Computed values

K2Sn2O3 [P42/nnm]; r2SCAN+rVV10; crystallographic density D_x 4.17 g/cc; decomposition energy (negative if stable) 6 meV/atom; atomisation energy per atom 4.10 eV/atom; vs measured: K2Sn2O3 (rhombohedral, R-3m): density 3.98 g/cm³
TiW2C3 [P63/mmc]; r2SCAN meta-GGA; crystallographic density D_x 12.26 g/cc; decomposition energy (negative if stable) -9 meV/atom; atomisation energy per atom 7.72 eV/atom; density of states at the Fermi level 0.13 per eV per atom
RbInTe2 [I4/mcm]; r2SCAN+rVV10; crystallographic density D_x 5.27 g/cc; decomposition energy (negative if stable) -83 meV/atom; atomisation energy per atom 3.02 eV/atom
Ba11Ir4O24 [I41/a]; r2SCAN meta-GGA; crystallographic density D_x 7.02 g/cc; decomposition energy (negative if stable) -21 meV/atom; atomisation energy per atom 5.23 eV/atom
Ba7Cu2Bi [Cmc21]; r2SCAN+rVV10; crystallographic density D_x 4.83 g/cc; decomposition energy (negative if stable) 68 meV/atom; atomisation energy per atom 2.89 eV/atom; density of states at the Fermi level 0.73 per eV per atom
CsPt2In3 [P-3m1]; r2SCAN+rVV10; crystallographic density D_x 8.83 g/cc; decomposition energy (negative if stable) 57 meV/atom; atomisation energy per atom 3.93 eV/atom; density of states at the Fermi level 0.36 per eV per atom
BaPtO3 [Pm-3m]; r2SCAN meta-GGA; crystallographic density D_x 9.38 g/cc; decomposition energy (negative if stable) 220 meV/atom; atomisation energy per atom 4.77 eV/atom; density of states at the Fermi level 0.58 per eV per atom
Lu6Zr13N20 [I4/m]; r2SCAN meta-GGA; crystallographic density D_x 8.51 g/cc; decomposition energy (negative if stable) 16 meV/atom; atomisation energy per atom 6.98 eV/atom; density of states at the Fermi level 0.27 per eV per atom